{"compound": "C6Si3Ti2V", "space_group": "P3m1", "method": "r2SCAN+rVV10", "average DOS within approximately ±0.4 eV of the Fermi level [states/eV per atom]": 0.276}
{"compound": "NiPd3Sb6Sn2", "space_group": "R-3", "system": "(10-10) plane strained biaxially by +0.5%", "method": "r2SCAN meta-GGA", "average DOS within approximately ±0.4 eV of the Fermi level [states/eV per atom]": 0.405, "strain energy [meV/atom]": 0.340, "mean in-plane normal stress in the tension-positive convention [GPa]": 0.495}
{"compound": "InPt2U", "space_group": "I4/mmm", "system": "(001) plane strained biaxially by +3%", "method": "r2SCAN meta-GGA", "remark": "doubtful: the run may have ended in a false, metastable or unconverged electronic or spin state", "average DOS within approximately ±0.4 eV of the Fermi level [states/eV per atom]": 1.163, "largest local spin magnetic moment μ_spin [Bohr magnetons]": 2.188, "strain energy [meV/atom]": 36.80, "mean in-plane normal stress in the tension-positive convention [GPa]": 3.799}
{"compound": "tetragonal Ni3P", "system": "+1.2% [001] uniaxial strain", "method": "MS2", "average DOS within approximately ±0.4 eV of the Fermi level [states/eV per atom]": 0.633}
{"compound": "CuIr4NiW2", "space_group": "P4/nmm", "method": "MGGAC", "average DOS within approximately ±0.4 eV of the Fermi level [states/eV per atom]": 0.597}
{"compound": "ordered In2.5Al0.5P2Bi", "space_group": "P3m1", "method": "rVV10", "average DOS within approximately ±0.4 eV of the Fermi level [states/eV per atom]": 0.209}
{"compound": "CrCu4", "space_group": "P-1", "method": "DFT (PBEsol)", "remark": "not the ground state", "average DOS within approximately ±0.4 eV of the Fermi level [states/eV per atom]": 0.586, "largest local spin magnetic moment μ_spin [Bohr magnetons]": 3.039}
{"compound": "CuO3V", "space_group": "Im-3", "system": "(001) plane strained biaxially by -2%", "method": "BEEF-vdW", "average DOS within approximately ±0.4 eV of the Fermi level [states/eV per atom]": 0.499}
{"compound": "C3Ge3Si8Sn2", "space_group": "Pm", "system": "at a pressure of 1.5 GPa", "method": "DFT (PBEsol)", "average DOS within approximately ±0.4 eV of the Fermi level [states/eV per atom]": 0.147}
{"compound": "AgIn9Ni5", "space_group": "P31m", "system": "(0001) plane strained biaxially by +1%", "method": "r2SCAN meta-GGA", "average DOS within approximately ±0.4 eV of the Fermi level [states/eV per atom]": 0.303, "mean in-plane normal stress in the tension-positive convention [GPa]": 1.860}
{"compound": "C24H12Cl4N4O2S8", "space_group": "P-1", "system": "at a pressure of 3 GPa", "method": "r2SCAN+D3(BJ)", "average DOS within approximately ±0.4 eV of the Fermi level [states/eV per atom]": 0.069}
{"compound": "PdTa2O6", "space_group": "P42/mnm", "method": "EV93", "remark": "doubtful: a missing or small moment may come from starting with too little spin, or none", "average DOS within approximately ±0.4 eV of the Fermi level [states/eV per atom]": 0.484}